DFT results

GeH<sub>3</sub>Cl (Cmc2<sub>1</sub>, #36), pressure: 1 GPa by HSE06+D3 (remark: without LO-TO splitting) → maximum zone-center phonon frequency (no LO-TO splitting) 2239 cm^-1
HfCu2Zn (P4/mmm) by DFT-PBEsol (remark: without LO-TO splitting) → maximum zone-center phonon frequency (no LO-TO splitting) 196 cm^-1